Calculated properties

Fe7InN2 [P4/mmm, no. 123] / GGA-PBEsol (remark: doubtful) / D(E) averaged from about 0.2 eV below to about 0.2 eV above E_F 0.964 states/eV per atom
La2Co2CSi2 [C2/m, no. 12] / DFT-LDA (remark: doubtful: it includes the strain energy of another functional's geometry) / formation energy from the elements -0.64 eV atom⁻¹